First-principles data

| compound | space group | system | method | remark | result |
|---|---|---|---|---|---|
| In_W defect in a free-standing 2H-WS2 monolayer | - | - | rev-vdW-DF2 | such values missed their lab check | (+1/0) charge transition level above the VBM 0.05 eV; (+1/0) charge transition level below the CBM 1.82 eV; (+1/0) transition level referenced to vacuum -5.88 eV; (0/-1) charge transition level above the VBM 1.08 eV; (0/-1) charge transition level below the CBM 0.78 eV; (0/-1) transition level referenced to vacuum -4.85 eV |
| H-covered Si(111) with one adatom bound to each topmost Si | - | etch step (*Si)Si(OH)3 + H2O(g) + H2O(g) → *SiH + H2O(g) + Si(OH)4(g) (H2O breaking the last Si-Si back bond, with a second H2O as the proton's relay; once the site has reacted with 2 H2O), 1.15 nm² cell | r2SCAN+rVV10 | may include the relief of strain in an etched pit | d(Si–H) of the new bond in the product 1.47 Å |
| reaction Ru(EtCp)2(g) + 28 H2O(g) → Ru(s) + 14 CO2(g) + 37 H2(g) | - | - | CCSD(T) with measured sublimation enthalpies | - | ΔrH(298 K) 12.91 eV |
| Au on W's site in amorphous WN | - | mean over sites | r²SCAN | not checked against measurements; a learned potential made the glass; only 2 sites gave a value; sites were chosen for an easy hop of the host's atom | barrier to jump into a neighbouring W vacancy 0.45 eV |
| InGaZnO4 in a low-density amorphous state at 4.75 g/cm³ | - | O atom (neighbours Ga at 1.94 Å (which has 3 O), Zn at 2.10 Å (4 O), In at 2.22 Å (4 O), In at 2.35 Å (5 O); H at 1.90 Å; 1.9 Å from the defect) at an O vacancy holding two H (charge +1; as two H on metals; the missing O was bonded to 2 In and 1 Ga; nearest metals Ga at 1.7 Å, In at 2.0 Å, In at 2.4 Å, Ga at 3.3 Å and Zn at 3.9 Å) | HSE06 on r2SCAN geometries | a learned potential made the glass; the structure isn't a minimum in HSE06; this form is never the stable one in HSE06 | site-projected s spin magnetisation (PAW sphere) 0.011 electrons; atomic p spin population (PAW sphere) 0.171 electrons |
| monoclinic HfO2 | P21/c | C on O's site, on the O site with 4 Hf neighbours at a mean 2.20 Å, net spin 1 μB at charge +1 and 0 μB at charge 0, in a metastable form at charge +1 | HSE06 | one charge is never the lowest (negative U); such barriers missed their lab check, and real ones can be far lower | electron capture barrier Eb (classical, CCD, initial charge state q = +1) 0.69 eV; non-radiative electron-capture barrier by Marcus theory, starting from charge state +1 0.58 eV |
| gaseous Ge(GeH3)Cl3 | - | name: trichloro(germyl)germane | binary-encounter-Bethe (BEB) theory on Hartree-Fock orbitals with an ωB97M-V threshold | not checked against measurements | total electron impact ionisation cross-section at 100 eV 15.3 Å²; total electron impact ionisation cross-section at 200 eV 11.6 Å²; total electron impact ionisation cross-section at 500 eV 6.57 Å²; total electron impact ionisation cross-section at 1000 eV 3.92 Å² |
| the Σ29 (520)[001] symmetric tilt grain boundary in fluorite CoSi2 | - | - | PBEsol + Landauer transport | the same calculation in r2SCAN missed its lab check on pure metals' clean boundaries; its magnetic state is unsure | RA product 2.04 fΩ m²; R̄ 62.3 %; Landauer conductance divided by cross-sectional area 0.3049 ×10¹⁵ S/m² |
| amorphous organosilicate dielectric (SiCOH) with a CH2 bridge fraction of 0.25 (model composition Si32C16O48H32) | - | reaction Si-C + H2O → Si-OH + H-C of one molecule with one Si-C bond, at one 1.84 Å bond picked for a low transition state, with the attacked Si bonded to 2 O and 2 C, and the leaving C to 2 H and 2 Si at angles of 105°, 113° and 122° to the bond | rev-vdW-DF2 on r2SCAN+rVV10 geometries | the same calculation in r2SCAN+rVV10 missed its lab check on reaction energies; the glass is a bond-switching model | ΔEr with respect to the isolated gas molecule and the empty glass host (exothermic if < 0) -0.48 eV |
| gas-phase dissociation MoO2MeCl → MoO2Me + Cl | - | - | r2SCAN-D4//ωB97X-D3(BJ) | not checked against measurements | BDE at 0 K 4.64 eV |
| (101)-oriented α-cristobalite SiO2 with surface concentrations of 2.4 × 10¹⁴ OSi(CH3)3/cm² and 2.4 × 10¹⁴ OH/cm² | - | C atom (in a molecule with no bond to the surface; bonded to 3 H and C) of intact adsorbed EtOH, coverage 0.61 per nm² | HSE06 ΔSCF on r2SCAN+rVV10 geometries | its lab check passed, but had no case like this; one of several forms of this termination | C 1s XPS binding energy referred to the vacuum level of the surface before adsorption and calibrated to a single measured peak 289.84 eV |
| amorphous indium gallium oxide with an atomic In:Ga ratio of 1:2 | - | In atom (neighbours O at 2.11, 2.15, 2.15 and 2.24 Å; nearest metal Ga at 3.08 Å; 2.11 Å from the defect) with the most spin in its sphere at an O vacancy (charge +1; the missing O was bonded to 1 In and 3 Ga; nearest metals Ga at 2.1 Å, In at 2.1 Å, Ga at 2.2 Å, Ga at 2.4 Å and Ga at 3.2 Å) | r²SCAN | a learned potential made the glass; it may ionize in a larger cell; this form is never the stable one in HSE06 | site-projected s spin magnetisation (PAW sphere) 0.133 electrons; atomic p spin population (PAW sphere) 0.066 electrons; local d spin magnetization in the PAW sphere 0.007 electrons |